We ran PET-OMat-S (machine-learned potential) on C2MoTaV (R3m) (remark: without LO-TO splitting) and found that its ω_max(Γ) is 660 cm^-1.

When C2SiTi (P6_3mc) is calculated with PET-MAD-S 1.6+D3(BJ) (machine-learned potential), the incompressibility is 187 GPa.

We ran DFT-PBE on a sheet of Ti2N2ClBr and found that its average in-plane Young's modulus of the sheet is 116.5 N/m.

We ran DFT (LDA) on AgScTe2 (P4/mmm) (at 1 GPa) and found that its electronic density of states near the Fermi level (within about 0.2 eV) is 0.440 states/eV per atom.